LDA gives tetragonal rutile VO2 a N(E) within ~0.2 eV of EF of 0.538 states/eV per atom, a spin polarization around the Fermi energy of 85.54 % and a largest local spin magnetic moment μ_spin of 1.120 μ_B.